DFT results

## tetragonal Au2Pt4CdMg5 (I4/mmm), at 10 gigapascals
MACE-MPA-0 (machine-learned potential) results
minimum optical phonon frequency ω_min at the Γ point (imaginary modes negative): 65.77 cm⁻¹

## rhombohedral CrZr2N (R-3m)
SevenNet-0 (machine-learned potential) results
minimum optical phonon frequency ω_min at the Γ point (imaginary modes negative): 80.37 cm⁻¹

## orthorhombic AlGaBSb3 (C2221)
PET-MAD-S 1.6 (machine-learned potential) results
minimum optical phonon frequency ω_min at the Γ point (imaginary modes negative): 69.91 cm⁻¹
isotropic average of the lattice thermal conductivity tensor at room temperature: 31.49 W m⁻¹ K⁻¹
mean phonon thermal conductivity κ_ph at room temperature, excluding phonon-isotope scattering: 32.34 W m⁻¹ K⁻¹

## rhombohedral LaCsS2 (R-3m)
r2SCAN results
minimum optical phonon frequency ω_min at the Γ point (imaginary modes negative): 54.92 cm⁻¹